Calculated properties

Crystal; System; Method; Remark; Quadrupole coupling C_Q of ⁷¹Ga [MHz]
amorphous InGaZnO4 cooled from the melt at 3 K/ps; "Ga atom (bonded to 4 O; 3.81 Å from the defect) at an O vacancy holding one H (charge -1; as H on metal; the missing O was bonded to 1 Ga and 2 Zn; nearest metals Ga at 1.8 Å, Zn at 2.0 Å, Zn at 2.7 Å, Ga at 3.0 Å and Ga at 3.3 Å)"; LAK on r²SCAN geometries; "such values missed their lab check; a learned potential made the glass; metals trap two of the electrons, and in HSE06 such forms are almost never as stable as charge +1; includes a lasting rearrangement of the glass"; 19.5